Computed values

Formula  Symmetry  Case  Functional  Remark  Result
Na2PdAs2  Cmcm  -  r2SCAN+rVV10  -  total magnetic moment per atom 0.00 μB per atom
Ta3Sb  Pm-3n  (100) surface  r2SCAN+rVV10  -  surface energy γ 2.72 J/m²
Sr2Pb2Ti3O10  Fmm2  (100)-oriented surface  r2SCAN+rVV10  -  valence band maximum below the vacuum level 5.07 eV
MgCd3Se4 on GaIn3As4 at +0% strain, cation first  -  -  VASP (PBE)  positive if it keeps its carrier in the second material  VB offset 1.22 eV; offset between the conduction band minima 0.0495 eV
Ba2AuAl  Amm2  (013)-oriented surface  DFT-r2SCAN  -  surface energy γ 0.54 J/m²
Hg2CrO5  P-1  -  r2SCAN+U  -  calculated E_g (direct) 1.80 eV
PbZrS3  Pnma  -  DFT-HSE06  -  calculated energy gap 2.02 eV
LiAgO2  Cmme  -  r2SCAN+rVV10  -  E_form -0.89 eV per atom